Calculated properties

Sc6Rh8Ir8Ge7 (Fm-3m), (110) facet / r²SCAN / surface formation energy 1.76 J m-2
cubic arsenic(III) oxide / HSE06+D3 / calculated lowest direct bandgap 5.49 eV / mass per unit volume 4.06 g/cm3 [expt.: band gap 4.0 eV (senarmontite type), density 3.87 g/cm³ (arsenolite, 298 K, X-ray density)]
In2GeO2 (P-421m) / r²SCAN / mass per unit volume 5.69 g/cm3 / formation energy ΔE_cp relative to the most competing phases 12 meV atom⁻¹ / cohesive energy of the solid 4.10 eV/atom
Cu2ZnO2 (Ibam) / r²SCAN / magnetic moment per atom 0.00 μB per atom
Ag3InGeO5 (P21/m) / r²SCAN / magnetic moment per atom 0.00 μB per atom
diiridium trioxide (P-1) / r²SCAN / average volume per atom 11.0 Å3/atom
Fe2GaVO6 (R3), start: HSE06 / DFT (HSE06) / energy gap E_g of the HSE06 starting point for one-shot GW 1.92 eV
La2CoSb3 (Pnma) / r2SCAN+rVV10 / average volume per atom 28.7 Å3/atom
Ac3Fe2Ge6 (P-4m2) / r²SCAN (remark: the magnetic order is undecided) / magnetic moment per atom 0.06 μB per atom
TiMnH (P4/mmm), no spin / r²SCAN / average volume per atom 9.6 Å3/atom
L10 NiPt (P4/mmm) / r²SCAN / mass per unit volume 16.06 g/cm3 / formation energy ΔE_cp relative to the most competing phases -14 meV atom⁻¹ / cohesive energy of the solid 5.30 eV/atom / D(E_F) 1.01 per eV per atom
palladium(IV) fluoride (Fdd2) / r²SCAN / mass per unit volume 4.84 g/cm3 / formation energy ΔE_cp relative to the most competing phases -102 meV atom⁻¹ / cohesive energy of the solid 2.86 eV/atom
ErH2(BH4) (P-3) / r2SCAN+rVV10 / mass per unit volume 4.64 g/cm3 / formation energy ΔE_cp relative to the most competing phases 54 meV atom⁻¹
NaSrAs (P4/nmm), (101) surface / r²SCAN / surface formation energy 0.62 J m-2
beta-tellurium(IV) oxide (Pbca), spin-unpolarized / r2SCAN+rVV10 / mass per unit volume 5.80 g/cm3 / cohesive energy of the solid 3.85 eV/atom [expt.: TeO2 (P41212): cohesive energy 3.57 eV per atom (heats of formation); TeO2 (tellurite, Pbca): density 5.9 g/cm³]
Th2SbTe (Fm-3m) / r2SCAN+rVV10 / ΔH_f -1.14 eV/atom
Cm2CoB3 (P6/mmm) / r²SCAN / average volume per atom 13.8 Å3/atom
Sb4Se3 (R-3m) / optB86b-vdW / average volume per atom 28.2 Å3/atom
MnCu3AlB (Aem2) / r²SCAN / mass per unit volume 6.32 g/cm3 / formation energy ΔE_cp relative to the most competing phases 404 meV atom⁻¹ / cohesive energy of the solid 4.00 eV/atom / D(E_F) 0.36 per eV per atom
AlHf2O3 (Pmmn) / r²SCAN / mass per unit volume 8.92 g/cm3 / formation energy ΔE_cp relative to the most competing phases 224 meV atom⁻¹ / cohesive energy of the solid 6.90 eV/atom / D(E_F) 0.16 per eV per atom
HfMnB4 (P6/mmm) / r²SCAN / modulus of elasticity in shear 204 GPa / Young's modulus 471 GPa
Cu3SF (P21) / r2SCAN+rVV10 / magnetic moment per atom 0.00 μB per atom
TiVBe4 (F-43m) / r²SCAN / mass per unit volume 3.57 g/cm3 / formation energy ΔE_cp relative to the most competing phases -13 meV atom⁻¹ / cohesive energy of the solid 4.36 eV/atom / D(E_F) 0.34 per eV per atom
YAg3 (I4/mmm), spin-unpolarized / r²SCAN / ΔH_f -0.21 eV/atom